compound; space group; system; theory; vacuum work function [eV]
monoclinic Fe3Pd8 (113) surface; C2/m; -; DFT-r2SCAN; 4.82
tetragonal Ti2NbPd (103) surface; P4/mmm; -; DFT-r2SCAN; 4.04
hexagonal YAu4Zn6 (11-20) surface; P-6m2; -; DFT-r2SCAN; 4.32
tetragonal BaRh2P2 (001) surface; I4/mmm; -; DFT-r2SCAN; 1.63
tetragonal YZrRu2 (211) surface; P4/mmm; -; r²SCAN+rVV10; 3.44
Sc3Cu4Ga4; Immm; (121) surface; DFT-r2SCAN; 4.21
orthorhombic Y2TlPb3 (151) surface; Cmmm; -; DFT-r2SCAN; 3.60
tetragonal Ta4NiAl (201) surface; P4/mcc; NM calculation; DFT-r2SCAN; 4.12
tetragonal MnFeGa2 (111) surface; P4/mmm; -; DFT-r2SCAN; 4.61
monoclinic Y6GaTe3S2 (10-1) surface; C2/m; -; r²SCAN+rVV10; 3.11
A15 Nb3Te (211) surface; -; -; r²SCAN+rVV10; 3.81
A15 W3Si; Pm-3n; (221) surface; DFT-r2SCAN; 4.31
orthorhombic CeMoN2 (012) surface; Pnma; -; DFT-r2SCAN; 3.02
BaAg2Al3; P6/mmm; (11-21) surface; DFT-r2SCAN; 3.46
orthorhombic Mg3RhSn (023) surface; Cmcm; -; DFT-PBEsol; 3.59
Sc2N; P-3m1; (01-13) surface; DFT-r2SCAN; 3.17
L10 TiGa; P4/mmm; (211) surface; DFT (LDA); 4.29
hexagonal Zr5RuSb3 (10-10) surface; P63/mcm; -; DFT-PBEsol; 3.98
hexagonal CaZnGe (10-12) surface; P63/mmc; -; DFT-r2SCAN; 3.12
rhombohedral YB (01-18) surface; R-3m; -; r²SCAN+rVV10; 2.93
rhombohedral Ca2Rh3Zn (01-12) surface; R-3m; -; DFT-r2SCAN; 3.37
cubic Mn3GaN (310) surface; Pm-3m; -; DFT-r2SCAN; 3.97
tetragonal W5Ge3 (112) surface; I4/mcm; -; DFT-r2SCAN; 4.28
hexagonal CdHf4N3 (10-12) surface; P63/mmc; -; DFT-r2SCAN; 3.26